Simulation summary

According to r2SCAN+rVV10, an O₂Si≡Si• centre near the SiO2/Si(110) interface (1.4 Å into the amorphous SiO2 from interface 1, total charge 0, reaction: among the atoms of Si• + H2S, a step that breaks S-H and forms Si-H) (remark: one path at one site in one model; a more direct path may be much lower; not checked against measurements) has an energy of the transition state relative to the neutral dangling bond alone and H2S in the gas of 0.43 eV.

At the PBEsol ΔSCF on r2SCAN+rVV10 geometries level, a C atom (in C12H31GaN3; bonded to 2 H, N and C; C-N 1.49 Å, C-C 1.51 Å; one of 2 alike) of reacted Ga(NEt2)3 (turned into C12H31GaN3 (with H from the slab, on O)) on α-cristobalite SiO2 (101) with silanol number αOH = 4.9 nm⁻² (single silanols) (coverage 0.61 × 10¹⁴ cm⁻²) (remark: its lab check passed, but had no case like this; other products may be lower) shows a core-level C 1s binding energy (from the vacuum level of the adsorbate-free surface, calibrated to one measured line) of 291.73 eV.